At the PBE0-D3(BJ)/SMD//B3LYP-D4 level, H3PO4-mediated hydrolytic Ge–Ge scission of GeH2(OH)-GeH3, a cluster model for germanium, in water (with 3 extra water molecules treated explicitly, 1 mol L⁻¹ etchant, direct pathway involving no adduct) (remark: this method missed its lab check; ωB97M-V's barriers for Ge and SiGe are far above those from measured etch rates) shows a Gibbs energy barrier at 25 °C (largest rise from the reactants or any minimum reached first) of 149.1 kJ/mol and a log10 of the Eyring rate per bond in s⁻¹ (25 °C, 1 mol/L of etchant) of -13.3. At the PBE0-D3(BJ)/SMD//B3LYP-D4 level, aqueous H2O2 oxidizing the Si-Si bond of the silicon model cluster SiH3-SiH3 (with 6 extra water molecules treated explicitly, 1 mol L⁻¹ etchant, oxidation via a multistep mechanism) (remark: this method missed its lab check) shows a Gibbs energy barrier at 25 °C (largest rise from the reactants or any minimum reached first) of 111.9 kJ/mol and a log10 of the Eyring rate per bond in s⁻¹ (25 °C, 1 mol/L of etchant) of -6.8. At the ωB97M-V/C-PCM//B3LYP-D4 level, H3PO4 attack on a Zr(OH)3-OZr(OH)3 cluster representing ZrO2 with Zr–O bond rupture in aqueous medium (1 supplementary explicit water, [etchant] 1 mol/L, the new group coordinating to the metal as the first step) (remark: this method missed its lab check; the metal has fewer neighbors than in many solids, so may react far more easily than its film; the metal may hold too few waters; ωB97M-V's barriers on metals are below measured ones; forms with a further bridge, which can be much lower, were left out) shows a Gibbs energy barrier at 25 °C (largest rise from the reactants or any minimum reached first, even off the path) of 91.5 kJ/mol and a log10 of the Eyring rate per bond in s⁻¹ (25 °C, 1 mol/L of etchant) of -3.2. According to r2SCAN-D4/SMD//B3LYP-D4, the aqueous cleavage of the Si-Sb bond of SiH2(OH)-SbH2 (a cluster model of antimony-doped silicon) by water (helped by H3PO4) (with 3 extra water molecules treated explicitly, 1 mol L⁻¹ etchant, direct pathway involving no adduct) (remark: this method missed its lab check) has a Gibbs energy barrier at 25 °C (largest rise from the reactants or any minimum reached first) of 68.0 kJ/mol and a log10 of the Eyring rate per bond in s⁻¹ (25 °C, 1 mol/L of etchant) of 0.9. At the ωB97M-V/C-PCM//B3LYP-D4 level, H3PO4 attack on an InF2(H2O)-OIn(OH)2(H2O) cluster representing In2O3 with In–O bond rupture in aqueous medium (3 added explicit waters, c(etchant) = 1 mol/L, via initial addition of the new group to the metal) (remark: this method missed its lab check; the metal has fewer neighbors than in many solids, so may react far more easily than its film; the metal may hold too few waters; ωB97M-V's barriers on metals are below measured ones; forms with a further bridge, which can be much lower, were left out) shows a Gibbs energy barrier at 25 °C (largest rise from the reactants or any minimum reached first, even off the path) of 45.6 kJ/mol and a log10 of the Eyring rate per bond in s⁻¹ (25 °C, 1 mol/L of etchant) of 4.8. At the PBE0-D3(BJ)/SMD//B3LYP-D4 level, the reaction in which water breaks the Si-F bond of aqueous Si(OH)3-F (associative pathway in pure water, 4 extra explicit H2O) (remark: this method missed its lab check) shows a Gibbs energy barrier at 25 °C (largest rise from the reactants or any minimum reached first) of 69.5 kJ/mol and a log10 of the Eyring rate per bond in s⁻¹ (25 °C, in pure water) of 0.6. At the ωB97M-V/SMD//B3LYP-D4 level, the aqueous cleavage of the Si-H bond of SiH(CH3)2-H (a cluster model of hydrogen-rich SiC or SiCO) by water (3 further explicit waters, in pure water, direct path with no adduct) (remark: this method missed its lab check) shows a Gibbs energy barrier at 25 °C (largest rise from the reactants or any minimum reached first) of 149.4 kJ/mol and a log10 of the Eyring rate per bond in s⁻¹ (25 °C, in pure water) of -13.4. According to LC-ωPBE-D3(BJ)/SMD//B3LYP-D4, the aqueous cleavage of the Ge-Ge bond of GeH(GeH3)2-GeH3 (a cluster model of germanium) by F⁻ with NH4⁺ (1 mol dm⁻³ preassociated etchant, 3 further water molecules treated explicitly, direct adduct-free route, not the lowest-lying one located) (remark: this method missed its lab check; a structure keeps a stray imaginary mode; ωB97M-V's barriers for Ge and SiGe are far above those from measured etch rates) has a Gibbs energy barrier at 25 °C (largest rise from the reactants or any minimum reached first) of 173.9 kJ/mol. According to ωB97M-V/C-PCM//B3LYP-D4, H3PO4-assisted hydrolysis of the Ge–Si bond in the SiGe cluster model Ge(OH)3-SiH3 in aqueous solution (with 3 extra water molecules treated explicitly, 1 mol L⁻¹ etchant, direct pathway involving no adduct) (remark: this method missed its lab check; ωB97M-V's barriers for Ge and SiGe are far above those from measured etch rates) has a Gibbs energy barrier at 25 °C (largest rise from the reactants or any minimum reached first) of 191.5 kJ/mol and a log10 of the Eyring rate per bond in s⁻¹ (25 °C, 1 mol/L of etchant) of -20.8. At the r2SCAN-D4/SMD//B3LYP-D4 level, the splitting of the B–O bond of B(OH)2-OSi(OH)3 (a molecular model of borosilicate glass) on reaction with HF in water (microsolvated by 6 extra waters, 1 mol/L etchant, associative route, not the most favorable path found) (remark: this method missed its lab check) shows a Gibbs energy barrier at 25 °C (largest rise from the reactants or any minimum reached first) of 36.1 kJ/mol. At the ωB97M-V/C-PCM//B3LYP-D4 level, Si-N bond breaking in silicon nitride (modeled by the cluster Si(NHSiH3)(NH2)2-NHSiH3) by an aqueous etchant of HF plus HCl (3 additional explicit water molecules, 1 M preassociated etchant, associative pathway) (remark: this method missed its lab check; probably overstates the barrier, as another protonated group would leave first; ωB97M-V's Si-N barriers are far below those from measured etch rates) shows a Gibbs energy barrier at 25 °C (largest rise from the reactants or any minimum reached first) of 52.7 kJ/mol and a log10 of the Eyring rate per bond in s⁻¹ (25 °C, 1 mol/L of preassociated etchant) of 3.6. At the r2SCAN-D4/SMD//B3LYP-D4 level, aqueous Si-Si bond oxidation by H2O2 with added NH3 in the SiH2(OH)-SiH3 cluster used to model silicon (extra explicit H2O: 3, etchant: 1 M and preassociated, oxidation: multistep) (remark: this method missed its lab check) shows a Gibbs energy barrier at 25 °C (largest rise from the reactants or any minimum reached first) of 29.0 kJ/mol and a log10 of the Eyring rate per bond in s⁻¹ (25 °C, 1 mol/L of preassociated etchant) of 7.7.